* Pd2InSb in Pmn21, (100) surface, 5.9 Å film: r2SCAN (remark: doubtful: it includes the strain energy of another functional's geometry) surface energy 1.0 J/m²